First-principles data

formula  case  functional  remark  result
interstitial O at the coincidence interface of Pnma NiSi(010) with Ta-terminated WC-type TaN(0001)  preferred site, area per solute 1.42 nm², surface cell ratio 5:19, relative rotation 7.4°, residual TaN strain 3.5% / -3%  r²SCAN  an idealized interface, with no sites tried inside the TaN  closest O-Si separation at the solute atom 1.70 Å; closest O-Ta separation at the solute atom 2.04 Å; net Bader charge of the O solute -1.53 e; volume of the Voronoi polyhedron around the O solute 10.8 Å³
interstitial O at the coincidence interface of B20 CoSi(001) with O-terminated α-quartz SiO2(0001)  preferred site, area per solute 1.54 nm², surface cell ratio 8:7, relative rotation 0°, residual SiO2 strain 2.9% / 1.8%  r²SCAN  an idealized interface, with no sites tried inside the SiO2; the partner has distorted; may not be fully relaxed; the host has moments that may be an artifact; the interface was relaxed in a higher electronic state  closest O-Si separation at the solute atom 1.66 Å; closest O-Co separation at the solute atom 2.05 Å; net Bader charge of the O solute -1.60 e; volume of the Voronoi polyhedron around the O solute 12.1 Å³
oxygen interstitial at the coincident-site interface joining the tetragonal polymorph of MoSi2(110) to the Ti-terminated TiN(111) face  preferred site, area per solute 0.71 nm², surface cell ratio 4:9, relative rotation 0.1°, residual TiN strain 0.9% / 0.6%  r²SCAN  an idealized interface, with no sites tried inside the TiN  closest O-Si separation at the solute atom 1.75 Å; closest O-Ti separation at the solute atom 2.04 Å; closest O-Mo separation at the solute atom 2.23 Å; net Bader charge of the O solute -1.57 e; volume of the Voronoi polyhedron around the O solute 9.4 Å³
interstitial O at the coincidence interface of tetragonal MoSi2(110) with Si-terminated 3C-SiC(111)  most stable site, one solute atom per 0.71 nm², matched at 4:9 surface cells, rotated by 0.1°, SiC strained by -2% and -2.3%  r²SCAN  an idealized interface, with no sites tried inside the SiC  closest O-Si separation at the solute atom 1.65 Å; closest O-Mo separation at the solute atom 2.19 Å; net Bader charge of the O solute -1.69 e; volume of the Voronoi polyhedron around the O solute 11.0 Å³
interstitial O at the coincidence interface of C54 TiSi2(001) with Si-terminated 3C-SiC(111)  most stable site, one solute atom per 0.59 nm², matched at 3:7 surface cells, rotated by 10.7°, SiC strained by 1.6% and 1%, with a the shortest axis and c the longest  r²SCAN  an idealized interface, with no sites tried inside the SiC  closest O-Si separation at the solute atom 1.66 Å; closest O-Ti separation at the solute atom 2.09 Å; net Bader charge of the O solute -1.71 e; volume of the Voronoi polyhedron around the O solute 11.1 Å³
O interstitial at the coincidence-site-lattice interface between B20 CoSi(001) and N-terminated TiN(111)  preferred site, area per solute 1.15 nm², surface cell ratio 6:15, relative rotation 0°, residual TiN strain 1.5% / -2.4%  r²SCAN  an idealized interface, with no sites tried inside the TiN; may not be fully relaxed; the host has moments that may be an artifact; the interface was relaxed in a higher electronic state  closest O-Si separation at the solute atom 1.68 Å; closest O-Co separation at the solute atom 1.96 Å; net Bader charge of the O solute -1.66 e; volume of the Voronoi polyhedron around the O solute 10.0 Å³
interstitial O at the coincidence interface of RuAl(110) with Si-terminated 3C-SiC(111)  most stable site, one solute atom per 1.64 nm², matched at 13:20 surface cells, rotated by 16.1°, SiC strained by 0.8% and -1.3%  r²SCAN  an idealized interface, with no sites tried inside the SiC  closest O-Si separation at the solute atom 1.65 Å; closest O-Al separation at the solute atom 1.76 Å; closest O-Ru separation at the solute atom 2.12 Å; net Bader charge of the O solute -1.57 e; Hirshfeld-projected local moment on the O impurity atom 0.00 μB; volume of the Voronoi polyhedron around the O solute 10.5 Å³